Calculated properties

Si5GeSn4 (space group I-4m2) was studied in r2SCAN, where its hole eff. mass (directional harmonic avg.) equals 0.117 m₀.
Be4ZnCdSe6 (space group P1) was studied in PBEsol, where its hole eff. mass (directional harmonic avg.) equals 0.352 m₀, its G_H equals 38.40 GPa, its VRH Young's modulus equals 97.56 GPa, its maximum zone-centre vibrational frequency of the computational cell equals 523.5 cm-1, its formation energy referenced to the Cc phases of Be2ZnSe3 and Be2CdSe3 equals 4.776 meV atom⁻¹ and its ν_VRH equals 0.270.
Li2Al2S3Se (space group C2) was studied in r2SCAN+D3(BJ)-ATM (remark: doubtful), where its hole eff. mass (directional harmonic avg.) equals 0.759 m₀.
Within HISS+SOC, CsK2BiF6 (space group R3) (remark: doubtful) is found to have a hole eff. mass (directional harmonic avg.) of 7.015 m₀.
Within PBEsol+D3(BJ), monoclinic RbKAuP (space group P2_1/m, No. 11) is found to have a hole eff. mass (directional harmonic avg.) of 1.326 m₀.
Within LDA, AlNbO4 (space group F-43m) (remark: doubtful) is found to have a hole eff. mass (directional harmonic avg.) of 2.252 m₀.
Na4ZnAsP (space group R3m) was studied in SCAN, where its hole eff. mass (directional harmonic avg.) equals 0.809 m₀.
orthorhombic Na5H4Cl (space group Immm, No. 71) was studied in PBEsol (remark: doubtful), where its hole eff. mass (directional harmonic avg.) equals 1.712 m₀.
KTlInTaSe4 (space group I222) was studied in r2SCAN (remark: doubtful), where its hole eff. mass (directional harmonic avg.) equals 0.936 m₀.
Within r2SCAN+D3(BJ), monoclinic InGa2Al2P3Sb2 (space group Cm, No. 8) is found to have a hole eff. mass (directional harmonic avg.) of 0.289 m₀ and a formation energy referenced to the Imm2 phases of Ga3Al2P3Sb2 and In3Al2P3Sb2 of 12.74 meV atom⁻¹.
Within r2SCAN, K4GaBr5 (space group I4) is found to have a hole eff. mass (directional harmonic avg.) of 1.241 m₀.
tetragonal BaCaMo2O8 (space group I-4, No. 82) was studied in WC (remark: doubtful), where its hole eff. mass (directional harmonic avg.) equals 2.432 m₀.
Mg2Cd2SeS3 (space group P1) was studied in optPBE-vdW, where its hole eff. mass (directional harmonic avg.) equals 0.647 m₀ and its formation energy referenced to the Pc phases of MgCdSe2 and MgCdS2 equals 12.88 meV atom⁻¹.
orthorhombic Cu2HgGeS2Se2 (space group Fmm2, No. 42) was studied in r2SCAN (remark: doubtful: the gap is so narrow that the bands may be inverted), where its hole eff. mass (directional harmonic avg.) equals 0.635 m₀.
Within PBEsol, MnZn3Se4 (space group P-42m) (remark: doubtful) is found to have a hole eff. mass (directional harmonic avg.) of 0.434 m₀.
monoclinic Na2Li2Ca4SbAsP2 (space group Pm, No. 6) was studied in PBEsol, where its hole eff. mass (directional harmonic avg.) equals 1.036 m₀, its G_H equals 18.64 GPa, its VRH Young's modulus equals 47.82 GPa, its maximum zone-centre vibrational frequency of the computational cell equals 331.1 cm-1, its formation energy referenced to the Pm phases of NaLiCa2AsP and NaLiCa2SbP equals 1.674 meV atom⁻¹ and its ν_VRH equals 0.283.
rhombohedral Li4HgN2 (space group R-3m, No. 166) was studied in r2SCAN, where its hole eff. mass (directional harmonic avg.) equals 1.169 m₀.
Within SCAN+rVV10, orthorhombic GaAlS3 (space group Cmc2_1, No. 36) is found to have a hole eff. mass (directional harmonic avg.) of 1.058 m₀.
Within GAM, PbBi2S4 (space group R-3m) is found to have a hole eff. mass (directional harmonic avg.) of 0.720 m₀.
rhombohedral Ga5P4Sb (space group R3m, No. 160) was studied in r2SCAN (remark: doubtful: the gap is so narrow that the bands may be inverted), where its hole eff. mass (directional harmonic avg.) equals 0.202 m₀.
Within r2SCAN, MgMnCr4Se8 (space group F-43m) is found to have a hole eff. mass (directional harmonic avg.) of 0.670 m₀ and a maximum spin magnetic moment on a single atom of 4.378 μB.
monoclinic KSeAsS (space group Cc, No. 9) was studied in AM05, where its hole eff. mass (directional harmonic avg.) equals 1.499 m₀.
rhombohedral ScIn3AlN5 (space group R3m, No. 160) was studied in BLYP, where its hole eff. mass (directional harmonic avg.) equals 0.523 m₀.
trigonal CaBeSbH (space group P3m1, No. 156) was studied in r2SCAN, where its hole eff. mass (directional harmonic avg.) equals 0.321 m₀.
Within LDA, monoclinic Sr2CdO2Br2 (space group C2/m, No. 12) is found to have a hole eff. mass (directional harmonic avg.) of 1.938 m₀.
trigonal Cd2PbS2Te (space group P3m1, No. 156) was studied in PBEsol, where its hole eff. mass (directional harmonic avg.) equals 0.292 m₀.
trigonal Cs2AgRhCl6 (space group P-3m1, No. 164) was studied in r2SCAN, where its hole eff. mass (directional harmonic avg.) equals 2.885 m₀.
Within v2-sregTM, cubic CdSc2O4 (space group Fd-3m, No. 227) (remark: doubtful) is found to have a hole eff. mass (directional harmonic avg.) of 0.909 m₀.
Within PBEsol, rhombohedral CdZn2In2O6 (space group R3m, No. 160) is found to have a hole eff. mass (directional harmonic avg.) of 1.034 m₀, a G_H of 36.42 GPa, a VRH Young's modulus of 100.4 GPa, an elastic constant C11 of 200.5 GPa and an elastic constant C12 of 133.9 GPa.
monoclinic KTlAg4Nb2S8 (space group Pm, No. 6) was studied in r2SCAN (remark: doubtful: it relaxed to a cell whose proportions differ from the given one's by over 8%), where its hole eff. mass (directional harmonic avg.) equals 1.369 m₀.
Within r2SCAN, orthorhombic AgInC4P2N2 (space group Cmm2, No. 35) is found to have a hole eff. mass (directional harmonic avg.) of 2.197 m₀.
Within r2SCAN, orthorhombic Al3GaC2O2 (space group Fmm2, No. 42) (remark: doubtful) is found to have a hole eff. mass (directional harmonic avg.) of 0.592 m₀.